L12 Fe3Pt was studied in revTPSS, where its magnetic moment equals 2.1 μB per atom. Measurements on it find a saturation moment per atom of 2.24 μB (Cu3Au type, 0 K, ordered state). Within LDA, ZrAu2 in I4/mmm is found to have a lattice constant a of 3.517 Å and a c-axis lattice parameter of 8.655 Å. Experiment gives it a = 3.544, c = 8.732 Å (MoSi2 type).